According to MACE-MPA-0 (machine-learned potential), MgPd4Zn3 [P4/mmm] has a formation energy of -0.61 eV atom⁻¹.
According to PET-MAD-S 1.6 (machine-learned potential), TaTi3C4 [Pm-3m] has a formation energy of -1.02 eV atom⁻¹.
At the DFT-PBEsol level, KMg2Zn2Bi3 [No. 166] shows a formation energy of -0.17 eV atom⁻¹.
At the SevenNet-l3i5 (machine-learned potential) level, Sr4Sb2O [I4mm] shows a formation energy of -1.59 eV atom⁻¹.